First-principles data

With r2SCAN+rVV10, we obtain for GaHfCu2 (Fm-3m, cubic) a theoretical density of 10.89 g/cc, a ΔE vs. competing phases of 67 meV per atom, a cohesive energy per atom of 4.79 eV/atom and a total DOS at the Fermi energy of 0.27 per eV per atom.
With the study of doping limits (r2SCAN, against HSE06's band edges), we obtain for InCuGeSe4 (I-4, tetragonal) an E_C − E_F at the n-type doping limit of 0.51 eV and a p-type doping limit above the VBM of 0.30 eV.
With HSE06, we obtain for PtMgO3 (R-3, rhombohedral) a calculated band gap of 3.84 eV.
Calculations on the magnesium scandium sulfide thiospinel(100) surface with band alignment in G0W0 (on r2SCAN's bands) yield a quasiparticle ionisation energy (IE) from G_0W_0 of 6.94 eV and an E_vac − E_CBM (G0W0, most stable face) of 3.58 eV.